Task: estimate the r2SCAN result for Fe3CoPtNi7 (Pmmm) (-1% biaxial strain in the (001) plane).
Answer: net magnetization 1.36 μ_B/atom

Task: estimate the r2SCAN result for TiV₁₅ (Pm-3m, cubic) (in the unit cell of TiNb₁₅) (remark: doubtful).
Answer: net magnetization 0.73 μ_B/atom

Q: What does HSEsol give for Tl2MnSnTe4 (I-42m) (+2% biaxial strain in the (001) plane)?
A: The net magnetization is 0.00 μ_B/atom.

Task: estimate the vdW-DF-cx result for Fe2InSi (P4/mmm) (spins alternating (100) planes).
Answer: net magnetization 0.00 μ_B/atom

Task: estimate the HSE06+D3(BJ) result for UO₂Br (Cmcm, orthorhombic) (+1.6% strain applied along the [100] axis).
Answer: net magnetization 0.25 μ_B/atom

Task: estimate the r2SCAN result for Co₂AgCu₃ (P4/mmm, tetragonal).
Answer: net magnetization 0.62 μ_B/atom

Q: What does r2SCAN+D3(BJ) give for CuAl₂GeO₆ (P-3m1, trigonal)?
A: The net magnetization is 0.11 μ_B/atom.

Task: estimate the PBEsol result for Ir8Fe (I4/mmm).
Answer: net magnetization 0.15 μ_B/atom

Q: What does HLE17 give for Fe2RuAl3 (P4/mmm)?
A: The net magnetization is 0.69 μ_B/atom.

Q: What does HSE06 give for Mn₅Ga₂Ge (I-4m2, tetragonal) (ε_biax = -2% in the (001) plane) (remark: not the ground state)?
A: The net magnetization is 0.00 μ_B/atom.

Q: What does PBEsol+SOC give for Co2Ni3 (C2/m)?
A: The net magnetization is 1.03 μ_B/atom.

Task: estimate the PBEsol result for W2VTaS8 (Imm2).
Answer: net magnetization 0.08 μ_B/atom